Simulation summary

With r²SCAN, we obtain for RuMnTe$_{4}$ (P2/m) a magnetic moment of 0.0 μB/atom. With r²SCAN, we obtain for SrZn12 (Ima2) a magnetic moment of 0.0 μB/atom. Calculations on PdY (P2$_{1}$3) with r²SCAN yield a magnetic moment of 0.0 μB/atom. With r²SCAN, we obtain for Pb$_{2}$AlZr$_{4}$N$_{2}$ (P6$_{3}$/mmc) a magnetic moment of 0.0 μB/atom. With r²SCAN+U, we obtain for Mn$_{3}$NiZnO$_{8}$ (R$\bar{3}$m) a magnetic moment of 0.5 μB/atom. With r²SCAN+rVV10, we obtain for scandium(III) oxide (Sc$_{2}$O$_{3}$) (C2/m) a magnetic moment of 0.0 μB/atom. Calculations on Al$_{4}$CuNa$_{3}$O$_{8}$ (P1) with r²SCAN yield a magnetic moment of 0.0 μB/atom. With r²SCAN, we obtain for Sc$_{7}$GaAs$_{8}$O$_{32}$ (P$\bar{4}$m2) a magnetic moment of 0.0 μB/atom.